Simulation summary

Compound  Symmetry  Case  Functional  Remark  Result
titanium cobalt hydride (Ti₂CoH₂)  I4/mmm  -  WC  -  magnetic moment per atom 0.2 μB per atom
GeSiO4  Cmmm  at 16 GPa  PBEsol  without LO-TO splitting  highest optical phonon frequency at Γ 943 cm-1
Sr-Ca-Zn compound Sr₂CaZn  P4mm  -  MS-B86bl  -  volume 41 Å^3/atom
Mg-Zr-Ir-Ni compound MgZrIrNi  F4̄3m  -  r2SCAN  -  density 9.647 g/cc; mean distance to the closest neighbouring atom 2.736 angstrom; cell length a 6.319 angstrom; avg. NN distance at the Ni site (8 neighbors) 2.736 angstrom
MgPt2Al  P4/mmm  -  HSE06  -  electronic density of states near the Fermi level (within about 0.2 eV) 0.218 states/eV per atom; ⟨v_F⟩ 9.045 10⁵ m/s; G_VRH 71.57 GPa; VRH Young's modulus 186.5 GPa; elastic constant C11 253.5 GPa; elastic constant C12 94.76 GPa
Ba-Rh-Al compound BaRh₃Al₂  P6/mmm  -  SOGGA  -  volume 18 Å^3/atom
WNbS₂Se₂  P6̄m2  -  r2SCAN  -  electronic density of states near the Fermi level (within about 0.2 eV) 0.436 states/eV per atom
Be₂GeSiP₄  I4̄  -  PET-OMat-S (machine-learned potential)  -  enthalpy of formation -0.3 eV atom⁻¹
Hg2Mg4SeTe5  P3m1  -  MACE-MPA-0 (machine-learned potential)  -  lowest zone-center optical phonon frequency (negative if imaginary) 17.62 cm-1
strontium ruthenium iridium arsenide (SrRuIrAs₂)  I4̄m2  cell parameters taken from BaRuIrAs₂  r2SCAN  -  mean distance to the closest neighbouring atom 2.650 angstrom; avg. NN distance at the Sr site (22 neighbors) 3.793 angstrom
barium strontium silicide (BaSrSi)  F4̄3m  -  HSE06  -  calculated E_gap 0.6 eV
Pd-Au-Sn compound PdAuSn  I4mm  -  r2SCAN  -  volume 18 Å^3/atom
C40 TaSi₂  -  -  PBEsol  -  lowest zone-center optical phonon frequency (negative if imaginary) 107.3 cm-1
ScAlSi  I41md  -  SevenNet-l3i5 (machine-learned potential)  -  enthalpy of formation -0.5 eV atom⁻¹
Nb-Os-Bi compound NbOsBi  F4̄3m  -  HSE06  -  calculated minimum direct energy gap 2.147 eV; directional harmonic mean hole mass ⟨1/m_h*⟩⁻¹ 0.481 m₀; G_VRH 65.59 GPa; VRH Young's modulus 176.3 GPa; elastic constant C11 290.7 GPa; elastic constant C12 137.7 GPa
titanium tin selenide (TiSn₂Se₆)  C2/m  -  rVV10  -  lowest zone-center optical phonon frequency (negative if imaginary) -92.65 cm-1
aluminum indium arsenide (Al₅InAs₆)  P3̄1m  under uniaxial strain of -1% in the [11̄00] direction  PBEsol  -  volume 19 Å^3/atom
indium gallium phosphide (InGa₂P₃)  P3m1  (0001) plane strained biaxially by -1.6%  PET-MAD-S 1.6+D3(BJ) (machine-learned potential)  -  E(ε) − E(0) 5.895 meV/atom; average of the two in-plane principal stresses (tension taken as positive) -2.789 GPa
NaCaCdInBr6  R3  -  MACE-MPA-0 (machine-learned potential)  -  compression modulus 21 GPa
zirconium tantalum carbide (ZrTa₂C)  Cmmm  (001) plane strained biaxially by +2%  optPBE-vdW  -  volume 17 Å^3/atom
Ru-Pt-Al compound Ru₂PtAl₃  Cmmm  under 3 GPa  PET-OMAD-S (machine-learned potential)  -  volume 13 Å^3/atom
Ca-Ni-Pt-Ga compound Ca₂NiPtGa  Imm2  -  HSE06  -  compression modulus 68 GPa
CoAl4As4Se  R3m  -  TASK  -  magnetic moment per atom 0.3 μB per atom
SrGe₂I₆  C2/m  -  SOGGA  -  calculated E_gap 2.2 eV